CaOsS3 [Pnma] / MACE-MPA-0 (machine-learned potential) / compression modulus 74 GPa
CdZn3S3Se [P3m1] / Stillinger-Weber (force field) / compression modulus 79 GPa
HfZn2 [Fd-3m], constrained to the HfCo2 lattice / PBEsol / compression modulus 274 GPa
AgLuO12V4 [P-1] / MACE-MPA-0 (machine-learned potential) / compression modulus 76 GPa